Relaxed structures from a DFT study of the reaction O-H* + Ge2H6 → O-GeH3* + GeH4 (first ligand exchange; GeH3 = germyl) on hydroxylated α-Al2O3(0001), with 15.3 bridging OH per nm²

They can include metastable forms, forms that only their symmetry keeps from distorting, and reference structures, such as a clean host or a free molecule. Many lattices were held, and may come from another functional. Learned potentials proposed many of the starting structures, and made any amorphous part.

A slab (49 Al, 2 Ge, 27 H and 84 O atoms), relaxed in r2SCAN+rVV10 with the first 35 atoms held:
162
Lattice="12.5758 0 0 -6.2879 10.891 0 0 0 25" pbc="T T F"
Al 0.001 0 6
Al 8.085 1.556 6
Al 3.594 3.112 6
Al -0.897 4.668 6
Al 7.187 6.224 6
Al 2.696 7.78 6
Al -1.796 9.335 6
O 11.002 0.59 6.137
O 1.299 1.069 6.137
O 3.871 1.453 6.137
O 6.511 2.146 6.137
O 9.383 2.625 6.137
O -0.621 3.009 6.137
O 2.019 3.702 6.137
O 4.892 4.181 6.137
O 7.464 4.565 6.137
O -2.472 5.258 6.137
O 0.401 5.737 6.137
O 2.972 6.121 6.137
O 5.612 6.814 6.137
O -4.091 7.293 6.137
O -1.519 7.677 6.137
O 1.121 8.369 6.137
O 3.994 8.848 6.137
O 6.565 9.233 6.137
O -3.37 9.925 6.137
O -0.498 10.404 6.137
O 2.074 10.789 6.137
Al 5.391 1.038 7.002
Al 0.899 2.594 7.002
Al 8.984 4.149 7.002
Al 4.492 5.705 7.002
Al 0.001 7.261 7.002
Al -4.491 8.817 7.002
Al 3.594 10.373 7.002
Al 2.695 0.518 7.278
Al 10.78 2.075 7.279
Al 6.289 3.63 7.277
Al 1.797 5.187 7.279
Al -2.693 6.743 7.278
Al 5.389 8.3 7.279
Al 0.9 9.854 7.278
O 4.278 0.065 8.278
O 6.788 0.56 8.275
O 9.599 0.934 8.276
O -0.214 1.622 8.279
O 2.296 2.114 8.275
O 5.107 2.488 8.277
O 7.868 3.181 8.28
O 10.38 3.672 8.276
O 0.617 4.043 8.277
O 3.377 4.732 8.278
O 5.888 5.226 8.279
O 8.697 5.599 8.277
O -1.113 6.289 8.277
O 1.401 6.781 8.277
O 4.207 7.154 8.279
O 6.97 7.847 8.277
O -3.092 8.338 8.274
O -0.28 8.71 8.276
O 2.479 9.403 8.279
O 4.991 9.895 8.276
O -4.772 10.268 8.277
Al 3.592 3.109 9.144
Al -0.896 4.666 9.147
Al 7.185 6.226 9.144
Al -1.792 9.33 9.147
Al 8.087 1.555 9.15
Al 2.696 7.782 9.158
Al -6.287 10.89 9.153
Al 5.391 1.032 9.604
Al 0.892 2.591 9.606
Al 8.978 4.153 9.606
Al 4.488 5.709 9.604
Al 0.006 7.26 9.607
Al -4.493 8.82 9.604
Al 3.592 10.376 9.61
O 8.361 0.128 10.458
O 11.188 0.486 10.461
O 1.115 0.964 10.464
O 3.864 1.667 10.452
O 6.694 2.036 10.458
O 9.19 2.526 10.465
O -0.625 3.234 10.457
O 2.201 3.581 10.467
O 4.695 4.075 10.466
O 7.454 4.796 10.465
O -2.289 5.147 10.462
O 0.216 5.629 10.461
O 2.976 6.329 10.47
O 5.794 6.709 10.467
O 8.305 7.186 10.452
O -1.516 7.897 10.457
O 1.314 8.246 10.466
O 3.805 8.742 10.457
O 6.567 9.466 10.454
O -3.18 9.806 10.461
O -0.678 10.295 10.461
Al 2.697 0.498 11.38
Al 10.777 2.077 11.385
Al 6.28 3.633 11.366
Al 1.799 5.178 11.387
Al -2.688 6.74 11.381
Al 5.392 8.33 11.391
Al 0.915 9.845 11.38
Al -0.017 0.032 11.728
Al 8.055 1.587 11.72
Al 3.557 3.089 11.707
Al -0.92 4.687 11.71
Al 7.178 6.266 11.701
Al 2.704 7.782 11.735
Al -1.806 9.347 11.713
O 5.12 2.665 12.532
O 6.941 0.444 12.609
H 4.842 0.58 12.63
O 9.595 1.12 12.565
O -0.423 1.555 12.625
O 2.449 1.967 12.609
O 7.636 3.125 12.616
O -2.047 3.562 12.602
H 8.394 3.736 12.643
O 0.618 4.214 12.563
O 5.985 5.171 12.605
O 8.697 5.766 12.563
O -1.318 6.207 12.621
O 1.578 6.648 12.612
H -0.569 6.829 12.643
O 4.245 7.447 12.63
O 6.781 7.782 12.6
O -2.933 8.217 12.601
H 7.525 8.407 12.636
O -0.266 8.873 12.561
O 2.277 9.318 12.607
O 5.124 9.812 12.573
H 3.046 9.915 12.642
O -4.763 10.423 12.557
O -2.209 10.867 12.62
H 0.323 2.18 12.651
O 3.156 4.59 12.654
H 3.992 5.074 12.66
H 4.677 6.622 12.872
H 7.358 0.148 13.424
H 2.856 1.672 13.43
H -1.649 3.277 13.43
H 6.356 4.872 13.442
H -2.536 7.931 13.429
H 5.354 9.446 13.431
H 9.775 1.361 13.474
H 5.327 2.787 13.459
H 0.74 4.54 13.457
H 8.857 6.041 13.467
H 1.965 6.396 13.456
H -0.101 9.149 13.464
H -4.601 10.665 13.47
H 1.171 2.802 15.222
H 4.639 2.602 15.332
H 4.771 5.081 15.258
H 1.272 5.27 15.336
Ge 4.163 3.896 15.999
Ge 1.765 3.978 15.992
H 4.699 3.883 17.429
H 1.222 3.959 17.419

A slab (49 Al, 2 Ge, 27 H and 84 O atoms), relaxed in r2SCAN+rVV10 with the first 35 atoms held:
162
Lattice="12.5758 0 0 -6.2879 10.891 0 0 0 25" pbc="T T F"
Al 0.001 0 6
Al 8.085 1.556 6
Al 3.594 3.112 6
Al -0.897 4.668 6
Al 7.187 6.224 6
Al 2.696 7.78 6
Al -1.796 9.335 6
O 11.002 0.59 6.137
O 1.299 1.069 6.137
O 3.871 1.453 6.137
O 6.511 2.146 6.137
O 9.383 2.625 6.137
O -0.621 3.009 6.137
O 2.019 3.702 6.137
O 4.892 4.181 6.137
O 7.464 4.565 6.137
O -2.472 5.258 6.137
O 0.401 5.737 6.137
O 2.972 6.121 6.137
O 5.612 6.814 6.137
O -4.091 7.293 6.137
O -1.519 7.677 6.137
O 1.121 8.369 6.137
O 3.994 8.848 6.137
O 6.565 9.233 6.137
O -3.37 9.925 6.137
O -0.498 10.404 6.137
O 2.074 10.788 6.137
Al 5.39 1.038 7.002
Al 0.899 2.594 7.002
Al 8.984 4.149 7.002
Al 4.492 5.705 7.002
Al 0.001 7.261 7.002
Al -4.49 8.817 7.002
Al 3.594 10.373 7.002
Al 2.696 0.519 7.279
Al 10.78 2.075 7.279
Al 6.289 3.631 7.278
Al 1.798 5.187 7.279
Al -2.694 6.742 7.278
Al 5.39 8.298 7.279
Al 0.899 9.854 7.278
O 4.276 0.067 8.279
O 6.788 0.559 8.276
O 9.599 0.932 8.277
O -0.215 1.623 8.279
O 2.296 2.116 8.277
O 5.107 2.488 8.277
O 7.869 3.178 8.278
O 10.381 3.671 8.276
O 0.616 4.044 8.278
O 3.377 4.734 8.279
O 5.889 5.226 8.276
O 8.7 5.6 8.276
O -1.114 6.29 8.278
O 1.398 6.783 8.276
O 4.208 7.155 8.277
O 6.971 7.846 8.279
O -3.094 8.338 8.276
O -0.283 8.711 8.277
O 2.479 9.402 8.278
O 4.991 9.894 8.277
O -4.774 10.267 8.277
Al 0.002 -0.001 9.149
Al 8.086 1.555 9.149
Al 3.595 3.11 9.15
Al -0.896 4.667 9.149
Al 7.188 6.222 9.148
Al 2.696 7.779 9.149
Al -1.795 9.334 9.149
Al 5.388 1.038 9.606
Al 0.896 2.595 9.608
Al 8.981 4.15 9.606
Al 4.488 5.706 9.606
Al -0.002 7.262 9.606
Al -4.494 8.817 9.607
Al 3.591 10.374 9.607
O 8.36 0.122 10.459
O 11.187 0.478 10.464
O 1.112 0.964 10.461
O 3.869 1.678 10.457
O 6.696 2.033 10.462
O 9.197 2.52 10.462
O -0.623 3.233 10.46
O 2.204 3.59 10.47
O 4.703 4.076 10.462
O 7.462 4.789 10.456
O -2.288 5.145 10.463
O 0.213 5.631 10.46
O 2.97 6.344 10.461
O 5.797 6.701 10.462
O 8.298 7.187 10.462
O -1.522 7.901 10.459
O 1.306 8.258 10.461
O 3.807 8.743 10.461
O 6.564 9.457 10.459
O -3.186 9.813 10.463
O -0.685 10.299 10.462
Al 2.696 0.517 11.379
Al 10.781 2.073 11.383
Al 6.29 3.628 11.379
Al 1.795 5.186 11.385
Al -2.694 6.741 11.383
Al 5.392 8.297 11.381
Al 0.899 9.853 11.382
Al 12.555 0.02 11.717
Al 8.063 1.576 11.717
Al 3.574 3.132 11.718
Al -0.921 4.687 11.714
Al 7.165 6.243 11.715
Al 2.673 7.801 11.714
Al -1.819 9.354 11.717
O 6.939 0.442 12.603
H 4.825 0.6 12.639
O 9.605 1.099 12.562
O -0.423 1.541 12.624
O 2.453 1.996 12.606
H 0.33 2.157 12.649
O 5.115 2.653 12.559
O 7.661 3.097 12.622
O -2.043 3.553 12.605
H 8.415 3.713 12.644
O 0.619 4.216 12.566
O 3.177 4.656 12.634
O 6.042 5.107 12.596
H 3.928 5.278 12.632
O 8.705 5.766 12.561
O -1.322 6.209 12.621
O 1.545 6.669 12.595
H -0.568 6.826 12.639
O 4.213 7.323 12.561
O 6.762 7.763 12.623
O -2.943 8.221 12.604
H 7.517 8.378 12.645
O -0.277 8.879 12.562
O 2.271 9.32 12.623
O 5.144 9.776 12.605
H 3.025 9.937 12.644
O -4.767 10.436 12.562
O -2.219 10.877 12.621
H 7.338 0.155 13.43
H 2.868 1.694 13.419
H -1.64 3.267 13.429
H 6.439 4.813 13.421
H 1.915 6.398 13.44
H -2.543 7.933 13.43
H 5.547 9.487 13.429
H 9.772 1.362 13.468
H 5.294 2.907 13.466
H 0.758 4.512 13.468
H 8.869 6.026 13.469
H 4.373 7.595 13.466
H -0.109 9.139 13.468
H -4.601 10.7 13.467
H 2.124 3.099 15.146
H 5.019 6.252 15.143
H 5.581 3.852 15.323
H 1.562 5.505 15.27
Ge 2.402 4.391 15.902
Ge 4.73 4.975 15.922
H 1.904 4.235 17.341
H 5.199 5.167 17.364

A slab (49 Al, 1 Ge, 23 H and 84 O atoms), relaxed in r2SCAN+rVV10 with the first 35 atoms held:
157
Lattice="12.5758 0 0 -6.2879 10.891 0 0 0 25" pbc="T T F"
Al 0.001 0 6
Al 8.085 1.556 6
Al 3.594 3.112 6
Al -0.897 4.668 6
Al 7.187 6.224 6
Al 2.696 7.78 6
Al -1.796 9.335 6
O 11.002 0.59 6.137
O 1.299 1.069 6.137
O 3.871 1.453 6.137
O 6.511 2.146 6.137
O 9.383 2.625 6.137
O -0.621 3.009 6.137
O 2.019 3.702 6.137
O 4.892 4.181 6.137
O 7.464 4.565 6.137
O -2.472 5.258 6.137
O 0.401 5.737 6.137
O 2.972 6.121 6.137
O 5.612 6.814 6.137
O -4.091 7.293 6.137
O -1.519 7.677 6.137
O 1.121 8.369 6.137
O 3.994 8.848 6.137
O 6.565 9.233 6.137
O -3.37 9.925 6.137
O -0.498 10.404 6.137
O 2.074 10.789 6.137
Al 5.391 1.038 7.002
Al 0.899 2.594 7.002
Al 8.984 4.149 7.002
Al 4.492 5.705 7.002
Al 0.001 7.261 7.002
Al -4.491 8.817 7.002
Al 3.594 10.373 7.002
Al 2.696 0.519 7.278
Al 10.78 2.075 7.279
Al 6.288 3.631 7.278
Al 1.798 5.187 7.279
Al -2.694 6.742 7.278
Al 5.39 8.299 7.279
Al 0.899 9.855 7.278
O 4.277 0.066 8.278
O 6.788 0.559 8.276
O 9.599 0.932 8.277
O -0.215 1.623 8.277
O 2.297 2.115 8.276
O 5.107 2.487 8.277
O 7.869 3.178 8.279
O 10.38 3.671 8.275
O 0.617 4.045 8.277
O 3.377 4.736 8.281
O 5.889 5.226 8.274
O 8.7 5.6 8.277
O -1.112 6.289 8.28
O 1.398 6.782 8.277
O 4.206 7.154 8.28
O 6.971 7.846 8.277
O -3.093 8.338 8.275
O -0.282 8.71 8.276
O 2.479 9.403 8.277
O 4.991 9.894 8.275
O -4.773 10.267 8.276
Al 0.002 0.001 9.147
Al 8.087 1.555 9.15
Al 3.594 3.111 9.15
Al -0.896 4.665 9.149
Al 7.185 6.221 9.148
Al 2.694 7.781 9.148
Al -1.793 9.333 9.146
Al 5.389 1.038 9.606
Al 0.898 2.597 9.608
Al 8.98 4.15 9.606
Al 4.486 5.705 9.61
Al 0.001 7.259 9.608
Al -4.493 8.818 9.604
Al 3.592 10.374 9.606
O 8.362 0.12 10.461
O 11.187 0.478 10.461
O 1.112 0.965 10.461
O 3.87 1.675 10.458
O 6.697 2.031 10.465
O 9.196 2.519 10.462
O -0.627 3.233 10.452
O 2.208 3.589 10.463
O 4.707 4.074 10.462
O 7.462 4.788 10.46
O -2.287 5.146 10.462
O 0.217 5.633 10.471
O 2.96 6.342 10.472
O 5.801 6.7 10.456
O 8.298 7.187 10.459
O -1.52 7.9 10.459
O 1.307 8.261 10.461
O 3.806 8.741 10.456
O 6.565 9.459 10.455
O -3.185 9.813 10.46
O -0.683 10.298 10.46
Al 2.695 0.517 11.381
Al 10.781 2.074 11.38
Al 6.291 3.628 11.384
Al 1.801 5.181 11.411
Al -2.699 6.74 11.378
Al 5.397 8.299 11.374
Al 0.902 9.85 11.38
Al 12.554 0.021 11.715
Al 8.065 1.574 11.718
Al 3.576 3.127 11.714
Al -0.919 4.689 11.714
Al 7.163 6.243 11.715
Al 2.682 7.79 11.711
Al -1.821 9.356 11.709
O 0.623 4.2 12.54
O 4.238 7.321 12.529
O 6.947 0.434 12.607
H 4.82 0.604 12.64
O 9.607 1.102 12.562
O -0.423 1.544 12.619
O 2.449 1.996 12.604
H 0.334 2.157 12.628
O 5.117 2.65 12.561
O 7.662 3.096 12.623
O -2.041 3.559 12.604
H 8.417 3.711 12.644
O 3.174 4.64 12.627
O 6.041 5.109 12.605
O 8.706 5.768 12.561
O -1.319 6.217 12.618
O 1.572 6.679 12.644
H -0.593 6.865 12.585
O 6.767 7.767 12.618
O -2.943 8.222 12.599
H 7.523 8.38 12.64
O -0.281 8.88 12.564
O 2.275 9.305 12.629
O 5.14 9.779 12.597
O -4.768 10.435 12.559
O -2.219 10.875 12.62
H 3.92 5.266 12.651
H 3.035 9.915 12.657
H 7.352 0.15 13.432
H 2.85 1.709 13.429
H -1.643 3.271 13.431
H 6.438 4.827 13.434
H -2.546 7.939 13.428
H 5.525 9.485 13.427
H 9.775 1.365 13.468
H 5.28 2.915 13.467
H 0.815 4.358 13.467
H 8.871 6.033 13.466
H 4.423 7.501 13.45
H -0.15 9.187 13.462
H -4.601 10.694 13.466
Ge 1.617 6.684 14.41
H 1.114 5.335 14.942
H 3.032 6.917 14.941
H 0.683 7.778 14.93

A slab (49 Al, 1 Ge, 23 H and 84 O atoms), relaxed in r2SCAN+rVV10 with the first 35 atoms held:
157
Lattice="12.5758 0 0 -6.2879 10.891 0 0 0 25" pbc="T T F"
Al 0.001 0 6
Al 8.085 1.556 6
Al 3.594 3.112 6
Al -0.897 4.668 6
Al 7.187 6.224 6
Al 2.696 7.78 6
Al -1.796 9.335 6
O 11.002 0.59 6.137
O 1.299 1.069 6.137
O 3.871 1.453 6.137
O 6.511 2.146 6.137
O 9.383 2.625 6.137
O -0.621 3.009 6.137
O 2.019 3.702 6.137
O 4.892 4.181 6.137
O 7.464 4.565 6.137
O -2.472 5.258 6.137
O 0.401 5.737 6.137
O 2.972 6.121 6.137
O 5.612 6.814 6.137
O -4.091 7.293 6.137
O -1.519 7.677 6.137
O 1.121 8.369 6.137
O 3.994 8.848 6.137
O 6.565 9.233 6.137
O -3.37 9.925 6.137
O -0.498 10.404 6.137
O 2.074 10.789 6.137
Al 5.391 1.038 7.002
Al 0.899 2.594 7.002
Al 8.984 4.149 7.002
Al 4.492 5.705 7.002
Al 0.001 7.261 7.002
Al -4.491 8.817 7.002
Al 3.594 10.373 7.002
Al 2.696 0.519 7.277
Al 10.78 2.075 7.279
Al 6.288 3.63 7.277
Al 1.798 5.187 7.279
Al -2.693 6.742 7.278
Al 5.389 8.3 7.279
Al 0.9 9.854 7.277
O 4.279 0.064 8.278
O 6.788 0.56 8.276
O 9.598 0.935 8.276
O -0.214 1.623 8.277
O 2.297 2.114 8.274
O 5.107 2.488 8.278
O 7.867 3.18 8.281
O 10.379 3.672 8.275
O 0.617 4.044 8.277
O 3.378 4.735 8.28
O 5.888 5.226 8.277
O 8.697 5.599 8.278
O -1.111 6.288 8.28
O 1.402 6.781 8.279
O 4.206 7.153 8.281
O 6.97 7.847 8.276
O -3.091 8.337 8.273
O -0.279 8.709 8.275
O 2.479 9.404 8.276
O 4.991 9.896 8.274
O -4.772 10.268 8.275
Al 3.592 3.11 9.145
Al -0.896 4.664 9.149
Al 7.184 6.226 9.143
Al -1.79 9.329 9.145
Al 0.002 0.001 9.151
Al 8.087 1.555 9.151
Al 2.695 7.785 9.155
Al 5.391 1.032 9.604
Al 0.895 2.594 9.608
Al 8.978 4.153 9.606
Al 4.486 5.708 9.607
Al 0.008 7.256 9.609
Al -4.491 8.821 9.601
Al 3.593 10.377 9.609
O 8.305 7.187 10.45
O 6.569 9.467 10.449
O 8.362 0.126 10.46
O 11.189 0.487 10.459
O 1.115 0.965 10.462
O 3.868 1.666 10.456
O 6.693 2.034 10.463
O 9.19 2.526 10.464
O -0.628 3.235 10.452
O 2.206 3.583 10.463
O 4.7 4.074 10.466
O 7.454 4.795 10.467
O -2.288 5.147 10.462
O 0.22 5.63 10.472
O 2.969 6.328 10.481
O 5.797 6.707 10.463
O -1.515 7.896 10.456
O 1.315 8.25 10.461
O 3.805 8.743 10.452
O -3.179 9.806 10.459
O -0.677 10.294 10.46
Al 2.696 0.499 11.381
Al 10.777 2.077 11.383
Al 6.281 3.631 11.369
Al 1.804 5.177 11.416
Al -2.692 6.739 11.376
Al 5.398 8.332 11.382
Al 0.917 9.844 11.379
Al -0.016 0.033 11.726
Al 8.056 1.585 11.722
Al 3.56 3.088 11.705
Al -0.916 4.688 11.714
Al 7.176 6.265 11.7
Al 2.709 7.774 11.725
Al -1.808 9.349 11.709
O 5.118 2.661 12.549
O 0.624 4.199 12.546
O 6.945 0.437 12.609
H 4.836 0.584 12.635
O 9.597 1.12 12.565
O -0.423 1.556 12.62
O 2.443 1.968 12.602
H 0.326 2.179 12.633
O 7.638 3.122 12.617
O -2.046 3.566 12.601
H 8.397 3.733 12.643
O 3.159 4.584 12.647
O 5.989 5.169 12.612
O 8.697 5.767 12.563
O -1.316 6.214 12.617
H -0.591 6.863 12.594
O 4.26 7.454 12.605
O 6.785 7.784 12.596
O -2.934 8.217 12.598
H 7.533 8.407 12.63
O -0.268 8.87 12.559
O 2.28 9.305 12.614
O 5.125 9.815 12.57
O -4.763 10.422 12.553
O -2.21 10.865 12.62
H 3.985 5.084 12.668
O 1.605 6.662 12.653
H 3.051 9.899 12.652
H 4.682 6.638 12.89
H 7.356 0.145 13.429
H 2.833 1.687 13.435
H -1.659 3.28 13.433
H 6.38 4.874 13.442
H -2.54 7.935 13.428
H 5.362 9.444 13.424
H 9.779 1.356 13.475
H 5.304 2.846 13.469
H 0.8 4.387 13.471
H 8.856 6.053 13.464
H -0.124 9.153 13.463
H -4.598 10.654 13.468
Ge 1.681 6.678 14.424
H 1.099 5.353 14.945
H 3.104 6.847 14.936
H 0.779 7.806 14.933

A slab (49 Al, 1 Ge, 23 H and 84 O atoms), relaxed in r2SCAN+rVV10 with the first 35 atoms held:
157
Lattice="12.5758 0 0 -6.2879 10.891 0 0 0 25" pbc="T T F"
Al 0.001 0 6
Al 8.085 1.556 6
Al 3.594 3.112 6
Al -0.897 4.668 6
Al 7.187 6.224 6
Al 2.696 7.78 6
Al -1.796 9.335 6
O 11.002 0.59 6.137
O 1.299 1.069 6.137
O 3.871 1.453 6.137
O 6.511 2.146 6.137
O 9.383 2.625 6.137
O -0.621 3.009 6.137
O 2.019 3.702 6.137
O 4.892 4.181 6.137
O 7.464 4.565 6.137
O -2.472 5.258 6.137
O 0.401 5.737 6.137
O 2.972 6.121 6.137
O 5.612 6.814 6.137
O -4.091 7.293 6.137
O -1.519 7.677 6.137
O 1.121 8.369 6.137
O 3.994 8.848 6.137
O 6.565 9.233 6.137
O -3.37 9.925 6.137
O -0.498 10.404 6.137
O 2.074 10.789 6.137
Al 5.391 1.038 7.002
Al 0.899 2.594 7.002
Al 8.984 4.149 7.002
Al 4.492 5.705 7.002
Al 0.001 7.261 7.002
Al -4.491 8.817 7.002
Al 3.594 10.373 7.002
Al 2.695 0.519 7.278
Al 10.78 2.074 7.279
Al 6.289 3.631 7.278
Al 1.798 5.187 7.279
Al -2.694 6.743 7.277
Al 5.39 8.299 7.28
Al 0.9 9.855 7.277
O 4.277 0.068 8.277
O 6.788 0.561 8.276
O 9.6 0.932 8.277
O -0.214 1.623 8.28
O 2.296 2.116 8.278
O 5.107 2.489 8.278
O 7.87 3.178 8.278
O 10.381 3.671 8.275
O 0.617 4.044 8.279
O 3.376 4.733 8.28
O 5.887 5.224 8.276
O 8.699 5.599 8.274
O -1.112 6.289 8.279
O 1.399 6.781 8.277
O 4.205 7.151 8.281
O 6.971 7.847 8.276
O -3.091 8.34 8.273
O -0.281 8.711 8.274
O 2.478 9.403 8.275
O 4.992 9.895 8.275
O -4.773 10.268 8.278
Al 3.594 3.112 9.145
Al -0.896 4.665 9.144
Al 7.185 6.222 9.145
Al -1.792 9.334 9.143
Al 8.089 1.554 9.15
Al 2.694 7.782 9.152
Al -6.287 10.889 9.155
Al 5.394 1.039 9.605
Al 0.896 2.593 9.61
Al 8.979 4.149 9.603
Al 4.486 5.707 9.612
Al 0.005 7.261 9.605
Al -4.495 8.82 9.604
Al 3.594 10.371 9.609
O 8.308 7.187 10.448
O 8.362 0.122 10.459
O 11.188 0.478 10.464
O 1.112 0.967 10.468
O 3.871 1.675 10.458
O 6.696 2.037 10.465
O 9.196 2.52 10.461
O -0.624 3.233 10.459
O 2.201 3.588 10.477
O 4.698 4.077 10.469
O 7.465 4.791 10.456
O -2.287 5.147 10.456
O 0.215 5.631 10.47
O 2.956 6.324 10.473
O 5.804 6.7 10.457
O -1.515 7.902 10.456
O 1.311 8.254 10.46
O 3.805 8.738 10.452
O 6.565 9.46 10.458
O -3.183 9.814 10.459
O -0.679 10.299 10.458
Al 2.692 0.515 11.378
Al 10.779 2.069 11.383
Al 6.294 3.643 11.387
Al 1.788 5.185 11.406
Al -2.692 6.745 11.373
Al 5.395 8.295 11.401
Al 0.914 9.844 11.377
Al 12.549 0.009 11.731
Al 8.061 1.58 11.718
Al 3.59 3.116 11.702
Al -0.933 4.685 11.702
Al 7.186 6.257 11.706
Al 2.712 7.776 11.717
Al -1.815 9.358 11.703
O 6.95 0.433 12.609
H 4.837 0.598 12.63
O 9.602 1.105 12.562
O -0.427 1.539 12.627
O 2.474 1.995 12.63
O 5.127 2.656 12.563
O 7.658 3.104 12.623
O -2.05 3.557 12.601
H 8.414 3.718 12.65
O 0.595 4.223 12.589
O 3.188 4.638 12.617
O 6.044 5.141 12.589
O 8.72 5.768 12.555
O -1.316 6.216 12.612
O 1.582 6.68 12.649
H -0.589 6.861 12.583
O 4.248 7.374 12.584
O 6.797 7.777 12.6
O -2.934 8.225 12.595
H 7.546 8.397 12.62
O -0.278 8.885 12.566
O 2.277 9.299 12.619
O 5.12 9.776 12.584
O -4.761 10.44 12.559
O -2.21 10.878 12.618
H 0.328 2.152 12.656
H 4.454 6.43 12.679
H 3.047 9.894 12.663
H 7.371 0.148 13.425
H 2.919 1.638 13.405
H -1.654 3.268 13.427
H 6.398 4.891 13.446
H -2.54 7.943 13.425
H 5.377 9.403 13.432
H 9.777 1.353 13.47
H 5.321 2.91 13.465
H 2.802 4.435 13.472
H 0.63 4.544 13.494
H 8.876 6.046 13.459
H -0.171 9.232 13.453
H -4.607 10.67 13.475
Ge 1.614 6.828 14.413
H 2.915 7.422 14.923
H 0.391 7.613 14.885
H 1.464 5.389 14.968

A slab (49 Al, 1 Ge, 23 H and 84 O atoms), relaxed in r2SCAN+rVV10 with the first 35 atoms held:
157
Lattice="12.5758 0 0 -6.2879 10.891 0 0 0 25" pbc="T T F"
Al 0.001 0 6
Al 8.085 1.556 6
Al 3.594 3.112 6
Al -0.897 4.668 6
Al 7.187 6.224 6
Al 2.696 7.78 6
Al -1.796 9.335 6
O 11.002 0.59 6.137
O 1.299 1.069 6.137
O 3.871 1.453 6.137
O 6.511 2.146 6.137
O 9.383 2.625 6.137
O -0.621 3.009 6.137
O 2.019 3.702 6.137
O 4.892 4.181 6.137
O 7.464 4.565 6.137
O -2.472 5.258 6.137
O 0.401 5.737 6.137
O 2.972 6.121 6.137
O 5.612 6.814 6.137
O -4.091 7.293 6.137
O -1.519 7.677 6.137
O 1.121 8.369 6.137
O 3.994 8.848 6.137
O 6.565 9.233 6.137
O -3.37 9.925 6.137
O -0.498 10.404 6.137
O 2.074 10.788 6.137
Al 5.39 1.038 7.002
Al 0.899 2.594 7.002
Al 8.984 4.149 7.002
Al 4.492 5.705 7.002
Al 0.001 7.261 7.002
Al -4.49 8.817 7.002
Al 3.594 10.373 7.002
Al 2.696 0.519 7.278
Al 10.78 2.075 7.279
Al 6.289 3.631 7.278
Al 1.798 5.187 7.28
Al -2.694 6.742 7.279
Al 5.39 8.299 7.279
Al 0.899 9.854 7.278
O 4.277 0.066 8.278
O 6.788 0.559 8.277
O 9.599 0.932 8.277
O -0.215 1.623 8.278
O 2.297 2.115 8.276
O 5.107 2.487 8.277
O 7.869 3.178 8.279
O 10.38 3.671 8.275
O 0.617 4.045 8.278
O 3.377 4.736 8.281
O 5.889 5.226 8.274
O 8.7 5.6 8.277
O -1.112 6.289 8.281
O 1.398 6.782 8.278
O 4.206 7.154 8.281
O 6.971 7.846 8.278
O -3.093 8.338 8.276
O -0.282 8.711 8.276
O 2.479 9.403 8.277
O 4.991 9.895 8.276
O -4.773 10.267 8.276
Al 0.002 0.001 9.148
Al 8.086 1.555 9.15
Al 3.594 3.111 9.15
Al -0.896 4.665 9.15
Al 7.186 6.221 9.148
Al 2.694 7.781 9.148
Al -1.793 9.333 9.146
Al 5.389 1.038 9.606
Al 0.898 2.597 9.609
Al 8.981 4.15 9.606
Al 4.486 5.705 9.61
Al 0.001 7.259 9.608
Al -4.493 8.818 9.604
Al 3.592 10.373 9.606
O 8.362 0.12 10.462
O 11.187 0.478 10.462
O 1.112 0.965 10.461
O 3.87 1.676 10.459
O 6.697 2.031 10.465
O 9.196 2.52 10.462
O -0.627 3.233 10.453
O 2.209 3.589 10.463
O 4.708 4.075 10.462
O 7.463 4.788 10.459
O -2.287 5.145 10.463
O 0.217 5.633 10.472
O 2.96 6.342 10.472
O 5.801 6.7 10.457
O 8.298 7.187 10.459
O -1.52 7.9 10.459
O 1.307 8.261 10.461
O 3.806 8.741 10.457
O 6.565 9.459 10.456
O -3.185 9.813 10.461
O -0.684 10.298 10.46
Al 2.695 0.518 11.381
Al 10.781 2.074 11.38
Al 6.292 3.628 11.383
Al 1.802 5.181 11.412
Al -2.699 6.74 11.378
Al 5.397 8.299 11.376
Al 0.902 9.85 11.381
Al 12.554 0.02 11.717
Al 8.065 1.574 11.718
Al 3.576 3.128 11.714
Al -0.919 4.689 11.715
Al 7.163 6.243 11.715
Al 2.683 7.79 11.712
Al -1.821 9.356 11.709
O 0.624 4.2 12.54
O 4.238 7.319 12.53
O 6.946 0.435 12.607
H 4.821 0.603 12.641
O 9.606 1.102 12.564
O -0.422 1.543 12.62
O 2.45 1.997 12.605
H 0.335 2.156 12.628
O 5.117 2.651 12.562
O 7.663 3.096 12.623
O -2.041 3.558 12.606
H 8.418 3.71 12.644
O 3.175 4.641 12.627
O 6.044 5.108 12.607
O 8.706 5.767 12.561
O -1.319 6.217 12.618
O 1.573 6.679 12.645
H -0.593 6.865 12.587
O 6.767 7.767 12.618
O -2.943 8.222 12.6
H 7.524 8.38 12.641
O -0.281 8.88 12.563
O 2.274 9.305 12.63
O 5.139 9.779 12.598
O -4.768 10.435 12.56
O -2.219 10.875 12.621
H 3.919 5.268 12.651
H 3.033 9.916 12.659
H 7.35 0.152 13.432
H 2.852 1.708 13.429
H -1.639 3.268 13.43
H 6.45 4.819 13.429
H -2.546 7.938 13.429
H 5.52 9.486 13.43
H 9.771 1.371 13.468
H 5.277 2.922 13.467
H 0.822 4.351 13.467
H 8.87 6.035 13.466
H 4.422 7.501 13.451
H -0.151 9.185 13.463
H -4.602 10.694 13.467
Ge 1.614 6.683 14.411
H 1.166 5.317 14.946
H 3.016 6.979 14.946
H 0.635 7.741 14.925
